DFT results

| compound | symmetry | functional | tuned short-range exact-exchange mixing parameter [%] | spread of the WF selected for tuning [Å²] |
|---|---|---|---|---|
| SrCd$_{2}$P$_{2}$ | P$\bar{3}$m1 | an optimally tuned hybrid (PBE-based) | 19.4 | 3.88 |
| K$_{2}$PdP$_{2}$ | Cmcm | an optimally tuned hybrid (PBE-based) | 18.4 | 3.31 |